{"compound": "Ru5NiAl6", "space_group": "P4/mmm, #123", "system": "Mn_Ru (site 3 of 3), 1 in every 20 substituted", "method": "r2SCAN", "lattice constant a [Å]": 2.981, "lattice constant c [Å]": 17.64, "mean distance from the doped site to its 14 nearest neighbours [Å]": 2.765, "change in volume per atom [%]": 0.193}
{"compound": "Ti4AgCu3Al4", "space_group": "Amm2, #38", "method": "r2SCAN", "lattice constant a [Å]": 8.141, "lattice constant b [Å]": 5.098, "lattice constant c [Å]": 8.713}
{"compound": "21R-SiC", "space_group": "R3m", "system": "W substituting for Si (site 3 of 7), 3.57% W", "method": "r2SCAN", "lattice constant a [Å]": 3.089, "lattice constant c [Å]": 53.15, "mean distance from the doped site to its 4 nearest neighbours [Å]": 2.002, "change in volume per atom [%]": 1.206}
{"compound": "cadmium germanium phosphide chalcopyrite", "system": "B_Ge, 1 in every 8 substituted", "method": "r2SCAN", "lattice constant a [Å]": 5.722, "lattice constant c [Å]": 10.62, "mean distance from the doped site to its 4 nearest neighbours [Å]": 2.021, "change in volume per atom [%]": -3.311}
{"compound": "Ti2FeIr", "space_group": "P4/mmm, #123", "method": "PBEsol", "lattice constant a [Å]": 2.980, "lattice constant c [Å]": 6.117}
{"compound": "CuCo2As2O8", "space_group": "P-1, #2", "system": "P_As, 1 in every 8 substituted", "method": "r2SCAN", "lattice constant a [Å]": 5.016, "lattice constant b [Å]": 5.304, "lattice constant c [Å]": 6.628, "mean distance from the doped site to its 4 nearest neighbours [Å]": 1.549, "change in volume per atom [%]": -0.954}
{"compound": "BaCu2O2", "space_group": "I41/amd, #141", "system": "Mn_Cu, 1 in every 12 substituted", "method": "HSE06", "lattice constant a [Å]": 5.798, "lattice constant c [Å]": 10.02, "mean distance from the doped site to its 2 nearest neighbours [Å]": 1.872, "change in volume per atom [%]": 1.288}
{"compound": "Nb6Si5", "space_group": "C2/c, #15", "method": "r2SCAN", "lattice constant a [Å]": 9.475, "lattice constant b [Å]": 16.79, "lattice constant c [Å]": 5.197}
{"compound": "Cd2HgSeTe2", "space_group": "I-4m2, #119", "method": "r2SCAN", "lattice constant a [Å]": 4.554, "lattice constant c [Å]": 19.17, "density [g/cm³]": 6.344, "mean distance to the nearest neighbour [Å]": 2.760, "mean distance from Se to its 4 nearest neighbours [Å]": 2.695}
{"compound": "Pd5Ag2", "space_group": "C2/c, #15", "system": "Pb_Ag, Pb doping level: 12.5%", "method": "r2SCAN", "lattice constant a [Å]": 12.56, "lattice constant b [Å]": 4.834, "lattice constant c [Å]": 7.290, "mean distance from the doped site to its 12 nearest neighbours [Å]": 2.845, "change in volume per atom [%]": 1.220}
{"compound": "LaH2I", "space_group": "P-3m1, #164", "method": "HSE06+D3", "lattice constant a [Å]": 4.086, "lattice constant c [Å]": 11.54, "density [g/cm³]": 5.332, "mean distance to the nearest neighbour [Å]": 2.594, "mean spacing of the layers [Å]": 11.54}
{"compound": "LaScCu4", "space_group": "Cmmm, #65", "method": "r2SCAN", "lattice constant a [Å]": 4.249, "lattice constant b [Å]": 7.364, "lattice constant c [Å]": 6.897}
{"compound": "HfZrAsP", "space_group": "P-3m1, #164", "method": "r2SCAN", "lattice constant a [Å]": 3.736, "lattice constant c [Å]": 12.63, "density [g/cm³]": 8.169, "mean distance to the nearest neighbour [Å]": 2.622, "shortest distance between two atoms [Å]": 2.574}
{"compound": "Zr4O", "space_group": "Pm-3m, #221", "system": "C_O, 1 in every 7 substituted", "method": "r2SCAN", "lattice constant a [Å]": 4.560, "mean distance from the doped site to its 6 nearest neighbours [Å]": 2.278, "change in volume per atom [%]": 0.695}
{"compound": "delafossite YCuO2", "space_group": "R-3m, #166", "system": "Ta_Y, 1 in every 7 substituted", "method": "r2SCAN", "lattice constant a [Å]": 3.500, "lattice constant c [Å]": 16.94, "mean distance from the doped site to its 6 nearest neighbours [Å]": 2.095, "change in volume per atom [%]": -2.373}
{"compound": "Pt2Al3", "space_group": "P-3m1", "system": "As substituting for Pt, 1 in 18", "method": "r2SCAN", "lattice constant a [Å]": 4.208, "lattice constant c [Å]": 5.250, "mean distance from the doped site to its 11 nearest neighbours [Å]": 2.893, "change in volume per atom [%]": 1.039}
{"compound": "MgSiO3 post-perovskite", "space_group": "Cmcm", "system": "Be substituting for Mg, 1 in 6", "method": "r2SCAN", "lattice constant a [Å]": 2.667, "lattice constant b [Å]": 9.103, "lattice constant c [Å]": 6.726, "mean distance from the doped site to its 8 nearest neighbours [Å]": 2.140, "change in volume per atom [%]": 0.712}
{"compound": "Ti2RhCo5", "space_group": "I4/mmm, #139", "system": "Mn_Co (next to 8 Co and 4 Ti), 1 in every 20 substituted", "method": "PBEsol", "lattice constant a [Å]": 5.090, "lattice constant c [Å]": 7.136, "mean distance from the doped site to its 12 nearest neighbours [Å]": 2.561, "change in volume per atom [%]": 0.603}
{"compound": "YTi2Ir2", "space_group": "I4/mmm, #139", "method": "r2SCAN", "lattice constant a [Å]": 4.231, "lattice constant c [Å]": 10.72, "density [g/cm³]": 9.851, "mean distance to the nearest neighbour [Å]": 2.680, "shortest distance between two atoms [Å]": 2.536}
{"compound": "rock-salt indium antimonide", "space_group": "Fm-3m, #225", "expt.": "InSb (cubic, F-43m): density 5.789 g/cm³ (single crystal, 298 K)", "method": "r2SCAN", "lattice constant a [Å]": 6.089, "density [g/cm³]": 6.962, "mean distance to the nearest neighbour [Å]": 3.044, "mean distance from In to its 6 nearest neighbours [Å]": 3.044}
{"compound": "Ta3AlC2", "space_group": "P63/mmc", "system": "Hf substituting for Ta (3-fold site), 4.17% Hf", "method": "r2SCAN", "lattice constant a [Å]": 3.096, "lattice constant c [Å]": 19.19, "mean distance from the doped site to its 3 nearest neighbours [Å]": 2.229, "change in volume per atom [%]": 0.518}
{"compound": "AuCoO2", "space_group": "P63/mmc, #194", "system": "Pb_Co, Pb doping level: 25%", "method": "r2SCAN", "lattice constant a [Å]": 2.986, "lattice constant c [Å]": 12.51, "mean distance from the doped site to its 6 nearest neighbours [Å]": 2.316, "change in volume per atom [%]": 10.24}
{"compound": "Hf3PtS8", "space_group": "C2/m, #12", "method": "r²SCAN+D3(BJ)", "lattice constant a [Å]": 13.38, "lattice constant b [Å]": 3.605, "lattice constant c [Å]": 12.21}
{"compound": "Na2SrSnI6", "space_group": "R3, #146", "method": "r2SCAN", "lattice constant a [Å]": 8.074, "lattice constant c [Å]": 22.07}